Simulation summary

La6RuSb2 (P-62m, No. 189) by r²SCAN+rVV10 → density of states at the Fermi energy including spin-orbit interaction 0.81 per eV per atom
Hf6CN (P-31c, No. 163) by r²SCAN → density of states at the Fermi energy including spin-orbit interaction 0.68 per eV per atom, atomisation energy per atom including spin-orbit effects 6.83 eV atom⁻¹